DFT results

Pb2CdSnTe4 [R3m] by SevenNet-l3i5 (machine-learned potential) → E_form -0.35 eV/atom
CuHgInTe₃ [Cm, monoclinic] by PBEsol → bulk modulus K 47 GPa